According to PBEsol, KBiTi₂O₆ in Pmma has a density of 5.74 g/cm³. Experiment gives K0.5Bi0.5TiO3 (alloy, tetragonal, P4mm) a density of 5.77 g/cm³ (ceramic, 298 K, X-ray density, powder XRD Rietveld).

At the G₀W₀@HSE06 level, Cs2AgBiCl6 double perovskite in Fm-3m shows a least direct gap by G0W0 from HSE06 of 4.88 eV and an excess of the least direct gap over the band gap by G0W0 from HSE06 of 1.11 eV.

According to r²SCAN+rVV10, ScIBr in P6₃mc (remark: the magnetic order is undecided) has a magnetic moment of 0.00 μB/atom.

According to r²SCAN+rVV10, Cs₂AgBSe₄ in P1̄ has a computed band gap of 1.62 eV.

At the PBE level, LuTi2B2O in Cmmm shows a magnetic moment of 0.00 μB/atom.

According to r2SCAN, FeRhAl₂ in I4/mmm has a magnetic moment of 0.00 μB/atom.

At the r2SCAN level, Fe₃Rh in P4/mmm shows a largest atomic moment of 3.15 μB, a magnetisation of 2.23 T, a size of the spin polarisation at Fermi level of 39 % and a lead of parallel spins over the best other order of 74 meV per magnetic atom. In experiments on Fe0.75Rh0.25 (alloy), the saturation moment per atom is 2.39 μB (0 K).

At the r²SCAN+rVV10 level, RbNaNi2F6 in Amm2 shows a magnetic moment of 0.00 μB/atom.